Computed values

formula  case  method  remark  result
Sn(OH)₃–OSn(OH)₃ + H₃O⁺(aq) (Sn–O acid hydrolysis, SnO₂ cluster model)  4 further explicit waters, etchant at 1 mol/L, hydrolysis  ωB97M-V/SMD//B3LYP-D4  this method missed its lab check; the change with temperature is unreliable; the metal has fewer neighbors than in many solids, so may react far more easily than its film; the metal may hold too few waters; ωB97M-V's barriers on metals are below measured ones; forms with a further bridge, which can be much lower, were left out  Gibbs energy barrier at 80 °C (largest rise from the reactants or any minimum reached first) 51.5 kJ/mol; log10 of the Eyring rate per bond in s⁻¹ (80 °C, 1 mol/L of etchant) 5.2; Gibbs energy barrier at 160 °C (largest rise from the reactants or any minimum reached first) 52.4 kJ/mol; log10 of the Eyring rate per bond in s⁻¹ (160 °C, 1 mol/L of etchant) 6.6
β-Si₃N₄(101̄0) termination carrying 4.5 NH₂ + 4.5 NH per nm²  C atom (bonded to 3 H and C; one of 2 alike) of intact adsorbed ZnEt2, coverage 0.76 per nm²  HSE06 ΔSCF on r2SCAN+rVV10 geometries  its lab check passed, but had no case like this  core-level C 1s binding energy (from the vacuum level of the adsorbate-free surface, calibrated to one measured line) 288.63 eV